Simulation summary

quartz (SiO₂) [P3₂21], complex formed by Hf at the Si position and F at the O position, net spin moment: 1 μB for charge 0, 0 μB for charge -1, metastable defect configuration for charge -1 by r²SCAN (remark: it has rearranged away from the named sites; one charge is never the lowest (negative U); one vibration describes it poorly; such values missed their lab check) → dimensionless Huang–Rhys coupling constant S for the defect relaxing in charge state 0 from its charge -1 geometry 55, ħω_eff, charge state q = 0, along the 0/-1 configuration coordinate 26 meV, dimensionless Huang–Rhys coupling constant S for the defect relaxing in charge state -1 from its charge 0 geometry 60, ħω_eff, charge state q = -1, along the 0/-1 configuration coordinate 28 meV, free-to-bound emission linewidth at 0 K (hole capture in charge state -1) 0.62 eV